Computed values

tetragonal ordered Al0.25In0.75 (I4/mmm); r2SCAN (remark: doubtful: the cell and its end members may not have kept one structure); mixing energy relative to In and Al in the I4/mmm structure: 137.6 meV per atom